Calculated properties

[r²SCAN] monoclinic SrAuSn2 [P21/m]: field gradient Vzz (Au) = -9.77 ×10²¹ V/m², field gradient's asymmetry (Au) = 0.03
[r²SCAN] hexagonal BaHgSn [P63/mmc]: field gradient Vzz (Hg) = 43.7 ×10²¹ V/m², field gradient's asymmetry (Hg) = 0.00
[r²SCAN] TaMoPt2 [I4/mmm]: field gradient Vzz (Ta) = 4.30 ×10²¹ V/m², quadrupole coupling size (Ta) = 330 MHz, highest NQR line (Ta) = 70.7 MHz, field gradient Vzz (Mo) = 0.25 ×10²¹ V/m²
[r²SCAN] tetragonal La5ZnGa2 [I4/mcm]: field gradient Vzz (Zn) = 0.96 ×10²¹ V/m², quadrupole coupling size (Zn) = 2.82 MHz, highest NQR line (Zn) = 0.847 MHz, field gradient Vzz (Ga) = -1.11 ×10²¹ V/m², field gradient's asymmetry (Ga) = 0.84, quadrupole coupling size (Ga) = 4.59 MHz
[r²SCAN] monoclinic Sc8RuIr2 [C2/m]: field gradient Vzz (Ir) = -22.9 ×10²¹ V/m², field gradient's asymmetry (Ir) = 0.83
[r²SCAN] monoclinic SrCa8Ir2 [C2/m]: field gradient Vzz (Ir) = 4.77 ×10²¹ V/m², field gradient's asymmetry (Ir) = 0.36
[r²SCAN] LaMgPtAl [Cmc21]: field gradient Vzz (Pt) = 41.1 ×10²¹ V/m², field gradient's asymmetry (Pt) = 0.12
[r²SCAN] tetragonal VRuIr2 [P4/mmm]: field gradient Vzz (Ru) = -0.48 ×10²¹ V/m²
[r²SCAN] orthorhombic PrAuAl [Pnma]: field gradient Vzz (Au) = -7.56 ×10²¹ V/m², field gradient's asymmetry (Au) = 0.95, quadrupole coupling size (Au) = 100 MHz, highest NQR line (Au) = 57.0 MHz
[r2SCAN+rVV10] tetragonal La2Pt2Te [P4/mbm]: field gradient Vzz (Pt) = 26.6 ×10²¹ V/m², field gradient's asymmetry (Pt) = 0.44
[r²SCAN] rhombohedral CuAuO2 [R-3m]: field gradient Vzz (Au) = -24.6 ×10²¹ V/m², field gradient's asymmetry (Au) = 0.09
[r²SCAN] orthorhombic ZrPd5Au2 [Pbam]: field gradient Vzz (Au) = -9.63 ×10²¹ V/m², field gradient's asymmetry (Au) = 0.17
[r²SCAN] NdPtSi [I41md]: field gradient Vzz (Pt) = 39.5 ×10²¹ V/m², field gradient's asymmetry (Pt) = 0.11
[r2SCAN+rVV10] monoclinic RbKHgCl4 [P21/m]: field gradient Vzz (Hg) = 10.2 ×10²¹ V/m², field gradient's asymmetry (Hg) = 0.17, quadrupole coupling size (Hg) = 95.8 MHz, highest NQR line (Hg) = 48.1 MHz
[r²SCAN] tetragonal Hf3Fe2Au [P4/mmm]: field gradient Vzz (Au) = -19.7 ×10²¹ V/m², field gradient's asymmetry (Au) = 0.00, quadrupole coupling size (Au) = 260 MHz, highest NQR line (Au) = 130 MHz
[r²SCAN] orthorhombic Zr4Ni3Ir [Pmm2]: field gradient Vzz (Ir) = 25.9 ×10²¹ V/m², field gradient's asymmetry (Ir) = 0.63, quadrupole coupling size (Ir) = 510 MHz, highest NQR line (Ir) = 272 MHz